Computed values

BF₃ adsorbed on α-cristobalite SiO₂(101) with 4.9 F per nm², molecularly adsorbed at 0.61 per nm²
functional: r2SCAN+rVV10
shortest nonbonded B···F distance between adsorbate B and surface F: 2.54 angstrom
largest Δr(B–F) upon adsorption: 0.010 angstrom